Calculated properties

At the HSE06 on r2SCAN geometries level, an O atom (bonded to 3 In; to 4 In without the defect; 3.21 Å from the defect) at an O vacancy (charge 0; the missing O was bonded to 2 In and 2 Zn; nearest metals In at 1.6 Å, In at 1.9 Å, Zn at 2.4 Å, Zn at 3.1 Å and Ga at 3.6 Å) in low-density a-InGaZnO4 (ρ = 5.53 g/cm³) (remark: such values missed their lab check; a learned potential made the glass) shows a C_Q(¹⁷O) of 2.97 MHz.